Computed values

Calculations on Sn2GeC5 (P3m1, trigonal) with HSE06 hybrid DFT yield a ΔH_f of 1.2 eV per atom.